Simulation summary

crystal & system & theory & remark & shortest bond from adsorbate N to surface Hf [Å] & largest change in Si-N bond length on adsorption [Å] & largest change in N-H bond length on adsorption [Å] \\
\hline
SiMe3(NHSiMe3) adsorbed on bare monoclinic HfO2(-111) & coverage 0.76 × 10¹⁴ cm⁻², molecular state & r²SCAN+rVV10 & at best metastable, as a reacted form is lower in r2SCAN+rVV10 & 2.51 & 0.069 & 0.021 \\